First-principles data

Within the study of a defect (r2SCAN, against HSE06's band edges), the point defect Cl_i in monoclinic palladium diselenide is found to have a defect formation enthalpy at mid-gap EF under the growth conditions most favourable to the defect of 3.10 eV and an interstitial formation energy at mid-gap (elemental reference) of 1.90 eV.
The point defect Ag_i in ordered Hg0.5Cd0.5Se (P-4m2) was studied in the study of a defect (r2SCAN+rVV10, against HSE06's band edges), where its defect formation enthalpy at mid-gap EF under the growth conditions most favourable to the defect equals 0.21 eV and its interstitial formation energy at mid-gap (elemental reference) equals 0.21 eV.